Zn3In2Se6 in R3 was studied in r2SCAN and r2SCAN+rVV10 (remark: signs depend on the cell's orientation), where its r33^el equals -4.42 pm/V, its r13^el equals 1.25 pm/V, its r51^el equals 1.25 pm/V, its r11^el equals -0.46 pm/V, its r41^el equals 0.00 pm/V and its r22^el equals 0.03 pm/V.
Within HSE06 hybrid DFT, Sn₂FeBaF₈ in P-1, no. 2 is found to have an ε_∞ of 2.86, a refr. index of 1.69, an optical birefringence of 0.066, a below-gap reflectance of 0.066 and an electronic dipole polarizability of 17.8 Å³ per formula unit.
Within HSE06 + SOC, valence-band holes in MgLa₆Ge₂S₁₄ in P3, no. 143 is found to have a 900 K Seebeck coefficient when doped to 1e+18 carriers per cubic centimeter of 658 uV/K, a 900 K Seebeck coefficient when doped to 1e+19 carriers per cubic centimeter of 461 uV/K, a 900 K Seebeck coefficient when doped to 1e+20 carriers per cubic centimeter of 269 uV/K and a 900 K Seebeck coefficient when doped to 1e+21 carriers per cubic centimeter of 108 uV/K.
Within HSE06 hybrid DFT, V₆O₅F₁₉ in Cm, no. 8 is found to have an ε_∞ of 2.96, a refr. index of 1.72, an optical birefringence of 0.075, a below-gap reflectance of 0.070 and an electronic dipole polarizability of 33.6 Å³ per formula unit.
The XPS Se 3d signal of γ-SeO₂ in Pmc2₁, no. 26 (reference: 2H-NbSe2, in space group 194) was studied in r2SCAN meta-GGA, where its binding energy with respect to the top of the valence band equals 56.65 eV, its ΔBE equals 3.55 eV, its initial-state contribution to the core-level shift equals 1.92 eV and its screening contribution to ΔE_B equals 1.63 eV.
Valence-band holes in ZrSrO₃ in Cmcm, no. 63 was studied in r2SCAN + SOC, where its 600 K Seebeck coefficient when doped to 1e+18 carriers per cubic centimeter equals 812 uV/K, its 600 K Seebeck coefficient when doped to 1e+19 carriers per cubic centimeter equals 614 uV/K, its 600 K Seebeck coefficient when doped to 1e+20 carriers per cubic centimeter equals 416 uV/K and its 600 K Seebeck coefficient when doped to 1e+21 carriers per cubic centimeter equals 230 uV/K.
AgBa₂SbO₆ in I4/m, no. 87 was studied in r2SCAN meta-GGA, where its convex hull distance ΔE_hull equals 28 meV/atom, its cohesive energy per atom equals 4.56 eV atom⁻¹, its density equals 6.83 g cm⁻³ and its heat of formation with spin-orbit effects included equals -1.901 eV atom⁻¹.
Within r2SCAN meta-GGA, ZnCu₂SiTe₂S₂ in Fmm2, no. 42 (at 300 K) is found to have a κ_lat (a axis) of 4.9 W m⁻¹ K⁻¹, a b-direction phonon thermal conductivity k_ph of 5.8 W m⁻¹ K⁻¹ and a lattice part of the thermal conductivity along c of 4.3 W m⁻¹ K⁻¹.